DFT results

CuGaOS (P4/nmm); r2SCAN; magnetic moment 0.00 μB/atom
Bi3WO7 (C2); r2SCAN+rVV10; magnetic moment 0.00 μB/atom